1. intermetallic Sc<sub>2</sub>RuCu<sub>2</sub> (I4/mmm): DFT-r2SCAN ρλ along the worst axis 15.0 ×10⁻¹⁶ Ω m²
2. calcium nickel germanide Ca<sub>3</sub>Ni<sub>2</sub>Ge<sub>7</sub> (Cmmm): DFT-r2SCAN ρλ along the worst axis 28.0 ×10⁻¹⁶ Ω m²
3. lanthanum aluminum silicide La<sub>3</sub>Al<sub>4</sub>Si<sub>6</sub> (P-3m1): DFT-r2SCAN ρλ along the worst axis 176 ×10⁻¹⁶ Ω m²
4. intermetallic ScHfAg<sub>6</sub> (Pmm2): DFT-r2SCAN ρλ along the worst axis 21.0 ×10⁻¹⁶ Ω m²
5. intermetallic TiRuPt (Cm): DFT-r2SCAN ρλ along the worst axis 22.3 ×10⁻¹⁶ Ω m²
6. Li2AuSn2 (I41/amd): DFT-r2SCAN ρλ along the worst axis 25.0 ×10⁻¹⁶ Ω m²
7. manganese rhodium selenide MnRhSe<sub>4</sub> (P2/m): r2SCAN+rVV10 ρλ along the worst axis 40.1 ×10⁻¹⁶ Ω m²
8. intermetallic Ca<sub>8</sub>In (I4/mmm): DFT-r2SCAN ρλ along the worst axis 27.8 ×10⁻¹⁶ Ω m²
9. lanthanum iron nickel germanide La<sub>2</sub>FeNiGe<sub>4</sub> (Amm2): DFT-r2SCAN ρλ along the worst axis 40.5 ×10⁻¹⁶ Ω m²
10. intermetallic LaPdCuGa<sub>2</sub> (I-4m2): DFT-r2SCAN ρλ along the worst axis 11.0 ×10⁻¹⁶ Ω m²
11. barium gold selenide Ba<sub>2</sub>AuSe (Cmcm): r2SCAN+rVV10 ρλ along the worst axis 171 ×10⁻¹⁶ Ω m²
12. intermetallic NbCoNi (Cmcm): DFT-r2SCAN ρλ along the worst axis 28.9 ×10⁻¹⁶ Ω m²
13. intermetallic Sc<sub>2</sub>MgNb (Cmmm): DFT-r2SCAN ρλ along the worst axis 16.7 ×10⁻¹⁶ Ω m²
14. Pd<sub>5</sub>SiBi (P4/mmm): DFT-r2SCAN ρλ along the worst axis 17.2 ×10⁻¹⁶ Ω m²
15. BaAuSi (P-6m2): DFT-r2SCAN ρλ along the worst axis 84.2 ×10⁻¹⁶ Ω m²
16. intermetallic Sr<sub>2</sub>Ir<sub>2</sub>InSn<sub>3</sub> (Cm): DFT-r2SCAN ρλ along the worst axis 25.9 ×10⁻¹⁶ Ω m²
17. intermetallic Ag<sub>2</sub>Au<sub>2</sub>Zn (C2/c): DFT-r2SCAN ρλ along the worst axis 11.5 ×10⁻¹⁶ Ω m²
18. Mn<sub>3</sub>I<sub>7</sub>Br (P3m1): r2SCAN+U+rVV10 ρλ along the worst axis 62.1 ×10⁻¹⁶ Ω m², transport spin polarization 100 %
19. La3Rh2Si3 (Cmcm): DFT-r2SCAN ρλ along the worst axis 47.4 ×10⁻¹⁶ Ω m²
20. potassium iridium oxide KIr<sub>4</sub>O<sub>8</sub> (I4/m): DFT-r2SCAN ρλ along the worst axis 87.3 ×10⁻¹⁶ Ω m², transport spin polarization -99 %
21. barium silver hafnium sulfide Ba<sub>2</sub>AgHfS<sub>5</sub> (Cmc2<sub>1</sub>): r2SCAN+rVV10 ρλ along the worst axis 697 ×10⁻¹⁶ Ω m²
22. intermetallic CaLa<sub>2</sub>In (P4/mmm): DFT-r2SCAN ρλ along the worst axis 50.4 ×10⁻¹⁶ Ω m²
23. palladium platinum germanide Pd<sub>5</sub>Pt<sub>4</sub>Ge<sub>4</sub> (I4/m): DFT-r2SCAN ρλ along the worst axis 28.4 ×10⁻¹⁶ Ω m²
24. intermetallic La<sub>2</sub>Pt<sub>3</sub>Zn (Fmmm): DFT-r2SCAN ρλ along the worst axis 24.1 ×10⁻¹⁶ Ω m²
25. intermetallic BaMgAgAl<sub>2</sub> (Imm2): DFT-r2SCAN ρλ along the worst axis 19.0 ×10⁻¹⁶ Ω m², transport spin polarization 11 %
26. intermetallic Y<sub>2</sub>Ru<sub>3</sub>Zn (R-3m): DFT-r2SCAN ρλ along the worst axis 16.8 ×10⁻¹⁶ Ω m², transport spin polarization -21 %
27. intermetallic Pd<sub>3</sub>Cu<sub>2</sub>Au<sub>4</sub> (C2/m): DFT-r2SCAN ρλ along the worst axis 13.4 ×10⁻¹⁶ Ω m²
28. intermetallic La<sub>2</sub>CoAu (R-3m): DFT-r2SCAN ρλ along the worst axis 29.0 ×10⁻¹⁶ Ω m²
29. bismuth scandium selenide BiSc<sub>6</sub>Se<sub>3</sub> (P2<sub>1</sub>/m): DFT-r2SCAN ρλ along the worst axis 53.7 ×10⁻¹⁶ Ω m²
30. intermetallic Pd<sub>7</sub>Pt<sub>5</sub> (C2/m): DFT-r2SCAN ρλ along the worst axis 7.88 ×10⁻¹⁶ Ω m²
31. scandium cobalt phosphide ScCo<sub>3</sub>P<sub>2</sub> (C2/m): DFT-r2SCAN ρλ along the worst axis 82.5 ×10⁻¹⁶ Ω m², transport spin polarization -7 %
32. intermetallic Au<sub>2</sub>AgIn (I-4m2): DFT-r2SCAN ρλ along the worst axis 11.3 ×10⁻¹⁶ Ω m²